According to PBE, MnFePd6 intermetallic (No. 123) has an electronic density of states near the Fermi level (within about 0.2 eV) of 0.742 states/eV per atom, a spin polarisation of the electronic states near the Fermi level of -19.13 % and a largest on-site spin moment of 3.911 μB.

At the PBEsol level, In3Al2BN6 (P31m) shows a volume per atom of 12.0 Å³/atom.

At the PBEsol level, Ca4Bi2O (calcium bismuth oxide) (No. 139) shows a calculated energy band gap of 0.76 eV.

At the r²SCAN level, Cu3Fe (Fm-3m) shows a volume per atom of 11.8 Å³/atom.